BEEF-vdW predicts that the (110) surface of TiV2 (I4/mmm) (10.7 Å film) has a theoretical band gap of 0.00 eV.
HISS predicts that the (001) tetragonal intermetallic Sc2GaSn3 surface (I41/amd) (15.1 Å film) has a theoretical band gap of 0.00 eV.
HSE06 gives the (100) orthorhombic ordered InP0.5As0.5 surface (Pmn21) (4.2 Å film) a theoretical band gap of 2.33 eV.
B1WC predicts that monoclinic CdAl4Sb3AsSe (Pm) has a theoretical band gap of 1.29 eV.
HISS+SOC predicts that monoclinic InGa4NAs4 (Cm) has a theoretical band gap of 0.49 eV.
HSE12s gives the (100) tetragonal intermetallic Ba6CaMg surface (I4/mmm) (12.7 Å film) a theoretical band gap of 0.00 eV.
Experimentally, TlAsS2 (lorandite, P21/c) has a band gap of 1.8 eV. HSE12 gives TlAsS2 (P-1) a theoretical band gap of 1.83 eV.
HSE06 gives the (010) surface of InAuAs2 (C2/m) (7.4 Å film) a theoretical band gap of 0.00 eV.
r²SCAN predicts that the (001) orthorhombic intermetallic Au3CuGa2 surface (Pmmn) (10.8 Å film) has a theoretical band gap of 0.00 eV.
r²SCAN predicts that the (101) surface plane of tetragonal TaNb4Si3 (tantalum niobium silicide) (I4/mcm) (9.0 Å film) has a theoretical band gap of 0.00 eV.
HISS+SOC gives a (100) slab of ordered Ca3Ga0.5Al0.5 (about 13 Å thick ({110} on the underlying tetragonal axes), with Zn for the outermost Al) a theoretical band gap of 0.00 eV.
r²SCAN predicts that the (110) surface plane of orthorhombic BaCaZnAs2 (barium calcium zinc arsenide) (Cmc21) (4.2 Å film) has a theoretical band gap of 1.60 eV.
HSE06 gives the (100) surface plane of tetragonal HfPd2Si2 (hafnium palladium silicide) (I4/mmm) (3.9 Å film) a theoretical band gap of 0.00 eV.
v2-sregTM gives monoclinic Ni5As (nickel arsenide) (C2/m) a theoretical band gap of 0.00 eV.
r²SCAN gives the (001) surface plane of orthorhombic PbTe2 (lead telluride) (Pnnm) (4.7 Å film) a theoretical band gap of 1.25 eV.
PBEsol predicts that the (010) orthorhombic intermetallic Ba2Au2Sn surface (Immm) (12.8 Å film) has a theoretical band gap of 0.00 eV.